According to r2SCAN+rVV10, Mo on Al's site in GaAlSb2 in P-4m2 (an ordered alloy) (remark: this charge state isn't settled) has a Bader charge on Mo for defect charge state q = 0 of 0.56 e.